compound & system & theory & remark & core-level W 4f7/2 binding energy (from the Fermi level, calibrated to one measured line) [eV] & core-level W 4f7/2 binding-energy shift (relative to the substrate's own line) [eV] \\
\hline
pristine W(110) & surface W atom (bonded to H and 10 W, and to C of the adsorbate; level with the adsorbate-free surface's top heavy atom) beside reacted SiMe3(NHSiMe3) (split into C5H16NSi2 (on W) and CH3 (on W)), coverage 0.88 per nm² & PBEsol ΔSCF on r²SCAN+rVV10 geometries & its lab check passed, but had no case like this; other products may be lower & 31.23 & -0.16 \\